{"formula": "TiN", "sg": "Fm-3m", "case": "Au on Ti's site, rich limits set by the pure elements or spontaneous vacancies, ignoring other compounds", "xc": "r²SCAN", "remark": "not checked against measurements", "defect formation energy of dissolved Au, Ti-rich chemical potentials, bulk Au reference [eV]": 7.57, "defect formation energy of dissolved Au, N-rich chemical potentials, bulk Au reference [eV]": 5.35}
{"formula": "intermetallic TiAl", "sg": "P4/mmm, no. 123", "case": "one F atom captured by the Al monovacancy, F neighboring 4 Ti, incl. Al vacancy formation, μ_F from HF with H2 as product, μ_Al from pure Al", "xc": "PBEsol on rescaled r²SCAN geometries", "remark": "not checked against measurements; run without spin, though r2SCAN would give the crystal moments", "solution energy E_sol excluding zero-point energy [eV]": 1.81, "energy of solution corrected for zero-point vibrations using r2SCAN frequencies [eV]": 1.75}